First-principles data

- gaseous IrO2Cl, name: chlorodioxoiridium: ωB97M-V//ωB97X-D3(BJ) E(cation, optimized) − E(cation, neutral geometry) -0.20 eV, energy of the relaxed anion relative to the anion at the neutral geometry -0.39 eV
- reaction Co(Cp)* + O* → Co(cyclo[CCHCHCHCH])* + OH* on Co(0001): harmonic transition-state theory on optB88-vdW//rev-vdW-DF2 (remark: the same calculation in rev-vdW-DF2 missed its lab check on barriers) log10 of the forward rate constant in site⁻¹ s⁻¹ at 200 °C and unit coverages -2.5, log10 of the forward rate constant in site⁻¹ s⁻¹ at 300 °C and unit coverages 0.1, log10 of the forward rate constant in site⁻¹ s⁻¹ at 400 °C and unit coverages 2.0, log10 of the reverse reaction rate per site in s⁻¹ at unit coverages and 300 °C 5.0
- an isolated pair of neutral Mo and Ru atoms, lowest electronic state found, relative to the separate atoms: scalar-relativistic PBE0 (remark: not checked against measurements) pair potential V(r) at r = 1.3 Å 35.21 eV, pair potential V(r) at r = 1.4 Å 18.63 eV, pair potential V(r) at r = 1.5 Å 8.716 eV, pair potential V(r) at r = 1.6 Å 2.991 eV, pair potential V(r) at r = 1.8 Å -1.650 eV, pair potential V(r) at r = 2 Å -2.213 eV
- polar orthorhombic (Pca21) ZrO2 with Sm on 12.5% of the cation sites and compensating vacancies on 3.12% of the O sites, stress-free, one quasi-random Zr28Sm4O62 cell, single domain, axis 1 the long one and 3 along the polarization as counted from fluorite: r2SCAN+rVV10 (remark: not checked against measurements; a more distorted form of the stress-free polar phase is lower) stiffness tensor element c44 68 GPa, stiffness tensor element c55 64 GPa, stiffness tensor element c66 95 GPa
- TiN(100) (clean surface), C atom (bonded to H, 2 C and Co; one of 2 alike) of intact adsorbed CoCp(CO)2, surface coverage 0.86 nm⁻²: RPBE ΔSCF on r2SCAN+rVV10 geometries (remark: not checked against measurements; partly dissociated, with a bond stretched by over 18%) core-level C 1s binding-energy shift (relative to C bonded to H, 2 C and Co in gaseous CoCp(CO)2, after adding the adsorbate-free surface's work function) -3.78 eV
- conversion of surface-bound cyclo[CCH2CH2CHCHCH2CHCH] to cyclo[CCCH2CH2CHCHCH2CH] by O adatoms, with OH* as co-product, on Rh(211): harmonic transition-state theory on optB88-vdW//rev-vdW-DF2 (remark: the same calculation in rev-vdW-DF2 missed its lab check on barriers) log10 of the forward rate constant in site⁻¹ s⁻¹ at 200 °C and unit coverages 0.9, log10 of the forward rate constant in site⁻¹ s⁻¹ at 300 °C and unit coverages 3.0, log10 of the forward rate constant in site⁻¹ s⁻¹ at 400 °C and unit coverages 4.5, log10 of the reverse reaction rate per site in s⁻¹ at unit coverages and 300 °C 0.6
- cubic indium arsenide (InAs) (space group F-43m, cubic), Mg_In at the (111) intrinsic stacking fault, net charge -1, measured from its energy in the bulk on whichever side of the polar fault is lower in energy: HSE06 on r2SCAN geometries (VASP) (remark: not checked against measurements; uncertain by about 0.005 eV from the potential step across the fault) relative energy of the site with local hexagonal stacking 0.4 Å from the fault midplane on the cation-face side 0.007 eV, relative defect energy ΔE at a hexagonal (h) site 3.1 Å from the fault mid-plane towards the anion-polar face -0.006 eV
- interstitial H in amorphous InGaZnO4 of low density (4.75 g/cm³), 168-atom sample no. 4: r²SCAN (remark: a learned potential made the glass; not checked against measurements) site-averaged energy over all O sites above the lowest-energy form found, q = +1 0.88 eV, root-mean-square deviation of the site energy from its mean over all O sites, q = +1 0.41 eV
- amorphous Ga2O3, Ga atom (neighbours O at 1.94, 1.96, 1.97, 2.02 and 2.24 Å; H at 1.65 Å; nearest metal Ga at 2.94 Å; 1.65 Å from the defect) at an O vacancy holding one H (charge 0; as H on metal; the missing O was bonded to 3 Ga; nearest metals Ga at 1.7 Å, Ga at 1.8 Å, Ga at 1.9 Å, Ga at 3.3 Å and Ga at 3.3 Å): HSE06 on r2SCAN geometries (remark: not checked against measurements; a learned potential made the glass; this method's Ga and In couplings were 30 to 70% too small in two measured radicals; the isotropic part lacks core polarization; this form is never the stable one in HSE06) A_iso(⁶⁹Ga) 561 MHz, smallest-magnitude principal component of the ⁶⁹Ga HFC tensor 542 MHz, intermediate-magnitude principal value of the ⁶⁹Ga hyperfine tensor 542 MHz, principal ⁶⁹Ga hyperfine coupling constant of largest magnitude 599 MHz
- formation of TaCl2* and an adsorbed nitrogen atom from TaNCl2* on nitrogen-terminated ε-TaN(10-11): RPBE//rev-vdW-DF2 (remark: this method puts whole depositions too far uphill) reaction energy for separately adsorbed reactants and products 1.06 eV
- bare wurtzite ZnO(10-10), ordered monolayer of the phosphonic acid C18H39O3P (R-PO(OH)2 → RPO3H* + H*, R = octadecyl, H* on a surface anion), 2.98 molecules per square nanometre, with 1 in the computational cell: rev-vdW-DF2 (remark: not checked against measurements) monolayer formation energy per molecule from the uncoated substrate and the vapor (negative values favorable) -4.51 eV, SAM formation energy per area vs the unfunctionalized surface and gas-phase precursor (favorable when negative) -13.5 eV/nm²
- WCl5 + CH3CH(CH3)OH → W(CH3CH(CH3)O)Cl4 + HCl (protonolysis, gas phase): transition-state theory with Eckart tunneling on ωB97M-V//ωB97X-D3(BJ) (remark: this method missed its lab check on rates; overstated, as the saddle lies below the reactants; strong spin-orbit coupling is left out) log10 per-collision reaction probability (HPL, 100 °C) -3.2, log10 per-collision reaction probability (HPL, 200 °C) -3.8, log10 per-collision reaction probability (HPL, 300 °C) -4.1, log10 per-collision reaction probability (HPL, 400 °C) -4.3
- transition state for diffusion of H into the Si-terminated tetragonal WSi2(112) surface, 1.2 H/nm², most stable surface site ↔ most stable subsurface site within the top 2.15 Å: rev-vdW-DF2 frozen-host vibration frequency of the hydrogen atom for the softer of its two modes transverse to the path 374 1/cm, H vibrational frequency (higher of two transverse modes, frozen lattice) 1990 1/cm
- H-loss channel forming In(OH)2⁻ in DEA to gaseous InH(OH)2: r2SCAN-D4//ωB97X-D3(BJ) (remark: not checked against measurements) 0 K thermochemical threshold energy 0.47 eV
- the gas-phase dissociative electron attachment e⁻ + InMeI → InMe⁻ + I: r2SCAN-D4//ωB97X-D3(BJ) (remark: not checked against measurements) 0 K thermochemical threshold energy 1.59 eV
- otherwise H-covered GaN(0001) surface at −1.5% biaxial in-plane strain, reaction NH2* + H* → NH3(g) (recombinative desorption) at two neighbouring top atoms (Ga-NH2 and Ga-H), fractional H surface coverage 0.75, slab supercell with 1.02 nm² surface area per side: HSE06-D3(BJ)//r2SCAN+rVV10 (remark: r2SCAN+rVV10 missed its lab check on barriers; the surface rearranged as it relaxed) forward activation energy 1.77 eV, ΔE‡_rev (adsorbed products) 0.48 eV, maximum uphill energy along the full pathway through desorption, from any state to any later one 3.03 eV
- cyclo[CH2CH2CH2CH2CH2] adsorbed on Si-terminated NiSi2(111): rev-vdW-DF2 r_max(C–C), adsorbate-internal bonds 1.55 Å
- tetragonal (P42/nmc) ZrO2 with Sc on 3.12% of the cation sites and F on 1.56% of the anion sites, stress-free, one quasi-random Zr31ScO63F cell: r2SCAN+rVV10 ECN(F) 3.0, mean bond distance of F to its bonded neighbours 2.236 Å
- acid hydrolysis of the Si–Cl bond in SiH(SiH3)2–Cl (a cluster model of halogen-etched silicon) by H3O⁺ in aqueous solution, 3 extra explicit H2O, [etchant] = 1 M, direct route, no adduct: LC-ωPBE-D3(BJ)/SMD//B3LYP-D4 (remark: this method missed its lab check; probably too high, as the hydronium must stay beside the bond) Gibbs free energy of association of the separated reactants into the reactant complex at 25 °C 34.4 kJ mol⁻¹, Gibbs energy of activation Δ‡G at 25 °C referenced to the separated reactants (Si–O bond making, Si–Cl bond breaking) 109.1 kJ mol⁻¹, ΔGPC relative to isolated reactants (T = 25 °C) 62.4 kJ mol⁻¹
- SiO2(101) surface (α-cristobalite) bearing 4.9 OH/nm² as single silanols, reaction O-Si(nPr)(OMe)2* + H2O + H2O → O-Si(nPr)(OH)(OMe)* + MeOH + H2O (co-reactant's ligand exchange; following O-H* + Si(nPr)(OMe)3 → O-Si(nPr)(OMe)2* + MeOH; the grafted Si is bonded to one O of the surface), surface cell area 1.63 nm²: rev-vdW-DF2//r2SCAN+rVV10 (remark: r2SCAN+rVV10 missed its lab check on barriers) activation energy from the adsorbed state 1.33 eV, ΔE‡ measured from the infinitely separated reactants 0.19 eV, ΔE‡_rev (adsorbed products) 1.08 eV, maximum uphill energy along the full pathway through desorption, from any state to any later one 1.33 eV
- monoclinic (P21/c) HfO2 with Y on 12.5% and Ge on 6.25% of cation sites and compensating vacancies on 3.12% of O sites, cell and ions relaxed to zero stress, single Hf26Y4Ge2O62 SQS cell: r2SCAN+rVV10 lattice parameter β of the monoclinic cell 99.1 °, cell volume normalized per cation site 34.64 Å3
- Al2O3 on (0001)-oriented Al0.25Ga0.75N, Ga atom (bonded to 2 N at 1.84 to 1.85 Å and 1 O at 1.92 Å; 1.9 Å from the defect's centre; 1.5 Å into the Al0.25Ga0.75N from the interface at the Ga face (0001) of Al0.25Ga0.75N) at an N vacancy (charge +3; 1.5 Å into the Al0.25Ga0.75N from the interface at the Ga face (0001) of Al0.25Ga0.75N) in a stack: HSE06 ΔSCF (remark: atoms' shifts narrowly missed their lab check; one small model of the interface; the glass has partly ordered; includes a wider rearrangement of the stack; atoms move off their sites; not converged with the cell's size) Ga 2p binding energy minus its average over interior sites of the Al0.25Ga0.75N without the defect 2.41 eV
- indium phosphide (InP), Be dopant on an In site, q = -1, n_def = 1 × 10²⁰ cm⁻³, no scattering by free carriers: r2SCAN + T-matrix and Boltzmann transport (remark: this method missed its lab check on dopants that give free carriers; the defect's scattering is probably a little low) κL reduction at room temperature 53 %, defect contribution to the thermal resistivity at room temperature 18 m K/kW
- vacancy-compensated Ba-doped ZrO2 in the antipolar Pbca structure, 3.12% Ba on cation sites, 1.56% V_O on O sites, cell and ions relaxed to zero stress, single Zr31BaO63 SQS cell: r2SCAN+rVV10 ECN(Ba) 7.1, mean bond distance of Ba to its bonded neighbours 2.616 Å, ECN(Zr) 6.7, mean bond distance of Zr to its bonded neighbours 2.145 Å, ECN(O) 3.3, mean bond distance of O to its bonded neighbours 2.144 Å